[r2SCAN+D3(BJ)] AlB2As3 (No. 119), 2.5 GPa: calculated band gap = 0.86 eV
[HSE] Ge3Se4O2 (No. 1): calculated band gap = 2.23 eV
[MS2] Li7Zn (No. 225): calculated band gap = 0.00 eV
[PBEsol+DMFT] BaCaNi (No. 11), +2% uniaxial strain parallel to [100]: calculated band gap = 0.00 eV
[HSE] GaSb2O4Br (No. 123): calculated band gap = 2.17 eV
[r²SCAN] MgNi4Sb (No. 216): calculated band gap = 0.00 eV
[CAM-B3LYP] BaTa2As2O11 (No. 166), ε_biax = -1.2% in the (11-20) plane: calculated band gap = 7.61 eV
[HSE] Mg2W3O8 (P63mc) (remark: doubtful: the cells may differ in a second way, such as a distortion that only some of them made, so their differences needn't come from the stated change): calculated band gap = 2.09 eV
[HSE] NaBaBO3 (No. 12): calculated band gap = 5.53 eV
[B3LYP] YRhTe (No. 216): calculated band gap = 1.34 eV
[HSE] YAu2Al (No. 225): calculated band gap = 0.00 eV
[MGGAC] La4S2TeSeH4 (No. 12): calculated band gap = 2.63 eV
[HSE] TaMo4 (No. 166): calculated band gap = 0.00 eV
[PBEsol+D3(BJ)] Al3B4N7 (No. 160), 10 GPa: calculated band gap = 2.94 eV
[r2SCANh] LuAuSSe (No. 166): calculated band gap = 1.67 eV
[HSE] Cu3Ag (No. 139): calculated band gap = 0.00 eV